Calculated properties

- (10-11) SrRu<sub>2</sub>O<sub>6</sub> surface (space group P6<sub>3</sub>/mcm), 8.3 Å film: PBEsol surface energy σ 0.90 J m-2
- ScIrO4 (space group P21/c), (010) surface, 7.6 Å film: optB86b-vdW electron work function 6.15 eV
- HgZnS2 (space group Pmn21): PBEsol lowest optical phonon frequency at Γ (imaginary shown as negative) 25.61 1/cm
- silver orthothiophosphate (space group Pmn2<sub>1</sub>), Zr<sub>Ag</sub> (site 1 of 2), 1 in 12: LDA (remark: doubtful: it includes the strain energy of another functional's geometry) ΔE<sub>sub</sub> -1.20 eV
- TiRh<sub>2</sub>Al (space group I4/mmm): HSE06 density of electronic states g(E) within roughly 0.2 eV on either side of the Fermi level 0.234 states/eV per atom, avg. Fermi velocity v<sub>F</sub> 7.119 10⁵ m/s
- Hf3N (space group R-3c), (10-10) surface, 8.0 Å film: r2SCAN surface energy σ 2.34 J m-2
- AgInSn (space group P2/m), neutral In<sub>Sn</sub>, 24-atom cell: optB88-vdW density of electronic states g(E) within roughly 0.4 eV on either side of the Fermi level 0.377 states/eV per atom
- Sr<sub>3</sub>Ir<sub>4</sub>Sn<sub>4</sub> (space group I-42m), neutral Va<sub>Sn</sub>, 33-atom cell, from the pure elements: r2SCAN+SOC (remark: doubtful: it includes the strain energy of another functional's geometry) defect formation energy 2.96 eV
- BiSb<sub>3</sub>O<sub>2</sub>S<sub>4</sub> (space group Cm): evGW0@PBEsol onset of the high-absorption region (α ≥ 10/μm) 2.311 eV, reflectance at 589 nm 34.02 %, refractive index n (λ = 589 nm) 3.780, extinction coefficient k at 589 nm 0.261, refractive index n (λ = 193 nm) 1.480, extinction coefficient k at 193 nm 2.174
- (110) Pd<sub>5</sub>Ge surface (space group C2/m), 8.9 Å film: r2SCAN average nearest-neighbor distance 2.476 Å, geometric slab thickness excluding atomic radii 7.099 Å, minimum distance between any two atoms 2.407 Å
- dipalladium silicide (space group P31m), Ca<sub>Pd</sub> (4-fold site), 1 in 18: PBEsol density of electronic states g(E) within roughly 0.4 eV on either side of the Fermi level 0.234 states/eV per atom
- Hf<sub>4</sub>NiGe (space group I422): r2SCAN formation energy per atom -0.47 eV atom⁻¹
- ZrTiSi (space group P31m), neutral Si vacancy (next to 6 Ti and 3 Zr), 27-atom cell, from the pure elements: r2SCAN-L (remark: doubtful: it includes the strain energy of another functional's geometry) defect formation energy 4.24 eV
- CoPt<sub>8</sub> (space group I4/mmm): EAM (force field) cell volume per atom 14.6 Å^3/atom
- (001) TaNb<sub>2</sub>Mo<sub>2</sub>Si<sub>10</sub> surface (space group Fmmm), 11.4 Å film: optB88-vdW (remark: doubtful: it includes the strain energy of another functional's geometry) surface energy σ 2.05 J m-2
- Cd<sub>4</sub>ZnS<sub>4</sub>Te (space group I-4m2), Br<sub>S</sub> (next to 4 Cd), 1 in 12: r2SCAN ΔE<sub>sub</sub> 1.10 eV